First-principles data

| formula | space group | system | functional | bulk modulus [GPa] |
|---|---|---|---|---|
| Y2PtZn | P4/mmm | keeping the Y2NiZn lattice | PBEsol | 107 |